Relaxed structures from a DFT study of a free-standing (011) film of 8 cation layers cut from polar orthorhombic (Pca21) Hf0.5Zr0.5O2; polar axis c, Hf and Zr in alternate planes, with 1 HCl taken up on each face per 37 Å² cell

They can include metastable forms, forms that only their symmetry keeps from distorting, and reference structures, such as a clean host or a free molecule. Many lattices were held, and may come from another functional. Learned potentials proposed many of the starting structures, and made any amorphous part.

A film (2 Cl, 2 H, 8 Hf, 32 O and 8 Zr atoms), relaxed in r2SCAN+rVV10:
52
Lattice="5.2481 0 0 0.0182 7.1418 0 0 0 31.1" pbc="T T F"
Cl 4.773 6.468 6.99
H 3.384 4.866 8.422
O 1.398 1.724 9.071
O 4.109 1.699 9.073
Hf 0.151 0.092 9.182
O 3.542 4.463 9.288
O 0.94 5.247 9.435
Zr 0.16 3.323 9.556
Hf 2.822 1.634 10.689
O 4.015 6.877 10.666
O 1.371 0.082 10.969
Zr 2.439 5.369 10.965
O 4.378 2.954 11.228
O 1.657 3.34 11.153
O 3.764 5.128 12.592
O 3.264 1.093 12.725
O 1.168 5.373 12.72
Zr 5.045 7.037 12.687
Hf 0.12 3.573 12.928
O 0.676 1.595 13.232
O 4.074 3.348 14.438
O 1.482 3.591 14.531
Hf 2.769 5.215 14.491
Zr 2.454 1.704 14.553
O 4.456 6.531 14.596
O 1.807 6.901 14.991
O 3.72 1.548 16.198
O 1.116 1.786 16.322
Zr 5.05 3.402 16.441
O 3.294 4.695 16.4
Hf 0.07 7.139 16.401
O 0.663 5.178 16.752
O 3.971 6.918 17.96
O 1.318 0.037 18.147
Hf 2.676 1.627 18.08
Zr 2.356 5.335 18.12
O 4.402 2.84 18.279
O 1.694 3.343 18.502
O 3.745 5.056 19.64
O 3.195 1.09 20.006
O 1.142 5.352 19.963
Zr 4.947 6.988 19.954
Hf 0.048 3.508 20.12
O 0.63 1.561 20.473
Hf 2.709 5.117 21.43
O 3.819 3.32 21.5
O 4.296 6.373 21.725
Zr 2.358 1.796 21.792
O 1.347 3.581 21.785
O 1.706 6.805 22.205
H 0.77 6.685 22.465
Cl 2.927 1.777 24.11
